{"compound": "the reactant complex of the gas-phase oxidative addition Ru(CH2CHCH2)2 + HI → RuH(CH2CHCH2)2I", "system": "singlet", "method": "PBE0-D3(BJ)//ωB97X-D3(BJ)", "remark": "not checked against measurements", "enthalpy at 298 K relative to the separated reactants [kJ/mol]": -64.7}
{"compound": "HfO2(-111) (monoclinic, hydroxylated, 2.3 terminal OH nm⁻² + 2.3 bridging OH nm⁻²)", "system": "surface O atom (bonded to 3 Hf, and to W of the adsorbate; 1.0 Å below the adsorbate-free surface's top heavy atom) beside intact adsorbed W(NtBu)2(NMe2)2, coverage 0.57 per nm²", "method": "r2SCAN ΔSCF on r2SCAN+rVV10 geometries", "remark": "its lab check passed, but had no case like this; at best metastable, as a reacted form is lower", "core-level O 1s binding energy (from the vacuum level of the adsorbate-free surface, calibrated to one measured line) [eV]": 535.19, "core-level O 1s binding-energy shift (relative to the substrate's own line) [eV]": -0.01, "initial-state part of the O 1s shift (relative to the substrate's own line) [eV]": 0.15, "final-state (screening) part of the O 1s shift (relative to the substrate's own line) [eV]": -0.16}
{"compound": "GaN:Pb (P6₃mc) with [Pb] = 6.1×10²⁰ cm⁻³ (1.39% of Ga sites)", "system": "periodic array of neutral dopants, at the undoped r2SCAN lattice, no spin-orbit coupling", "method": "TASK on r2SCAN geometries", "remark": "not checked against measurements; one dopant per cell can't show mixed charge states", "number of free carriers per dopant in the host's bands": 0.00}
{"compound": "Os", "space_group": "P6_3/mmc, no. 194", "system": "unsupported 0.65-nm-thick nanosheet with (0001) faces, made, 3 atomic layers, with 7.7 Cl atoms/nm² adsorbed in an ordered layer on the top face, 300 K, current along [11-20]", "method": "PBEsol + non-self-consistent spin-orbit coupling on rescaled r2SCAN geometries", "remark": "not checked against measurements; the adsorbed atoms are so close that they probably repel and overlap", "ballistic conductance per width [G₀/nm]": 8.52, "ballistic conductance per cross-sectional area [×10¹⁵ S/m²]": 1.02, "ratio to the bulk's ballistic conductance per area": 0.906, "ratio to the bulk's conductivity (at the same constant relaxation time)": 0.697, "ratio to the clean film's ballistic conductance (along the same crystal direction)": 0.702}